V3Ru3Si2 [R3m] by r²SCAN → average interband ε₂ between 800 and 2500 nm 25
LaRh2Bi [R-3m] by r²SCAN → average interband ε₂ between 800 and 2500 nm 16
CeNiP2 [I-4m2] by r²SCAN → average interband ε₂ between 800 and 2500 nm 21
Zr2IrAs [P21/m] by r²SCAN → average interband ε₂ between 800 and 2500 nm 25
La3Pd13B2 [P6/mmm] by r²SCAN → average interband ε₂ between 800 and 2500 nm 40
Sc3IrGa2AlGe2 [Amm2] by r²SCAN → average interband ε₂ between 800 and 2500 nm 13
Ni4Pt4Cu [I4/mmm] by r²SCAN → average interband ε₂ between 800 and 2500 nm 52
SrRhSn2 [Cmcm] by r²SCAN → average interband ε₂ between 800 and 2500 nm 24